Computed values

Formula	System	Method	Result
otherwise H-covered Si(001)-2×1	reaction Si3H8(g) → Si2H5* + SiH3* (dissociative adsorption) at the two atoms of one dimer (bare Si and bare Si), 2.36 nm² cell	r2SCAN+rVV10	final-state Si–Si bond length for the shorter of the two newly formed bonds 2.34 Å; product Si-Si bond distance (longer of the two bonds formed) 2.35 Å
stepped (000-1) surface of 4H-SiC (bilayer step height), all other surface sites capped by H	reaction SiCl2(g) → SiCl2* (addition to dangling bonds; one Si atom bonds to the bare site) at a bare Si atom at a step's edge, H* on an Si next to the site, 2.62 nm² cell	r2SCAN+rVV10	d(Si-Si) of the new bond, product 2.44 Å